Simulation summary

amorphous phase of InGaZnO<sub>4</sub> (270 K/ps quench), Zn atom (neighbours O at 1.89, 2.01, 2.01 and 2.14 Å; nearest metal Zn at 2.72 Å; 2.88 Å from the defect) at interstitial H (charge +1; as a hydroxyl; nearest metals In at 2.6 Å, In at 2.7 Å, In at 2.8 Å, Ga at 2.8 Å and Zn at 2.9 Å)
functional: LAK on r2SCAN geometries
remark: such values missed their lab check; a learned potential made the glass; includes a lasting rearrangement of the glass
quadrupole coupling C_Q of ⁶⁷Zn: -24.4 MHz
field-gradient asymmetry η: 0.81

α-cristobalite SiO2(101) with 4.9 single silanols per nm², etch step (*O)3Si(OCH3) + HF(g) → (*O)2SiF(OCH3) + *OH (HF breaking the Si-O back bond), 1.63 nm² cell
functional: rev-vdW-DF2//r2SCAN+rVV10
remark: r2SCAN+rVV10 missed its lab check on barriers
activation barrier (from the adsorbed state): 1.56 eV
transition-state energy (relative to the separated reactants): 0.85 eV
reverse barrier: 0.49 eV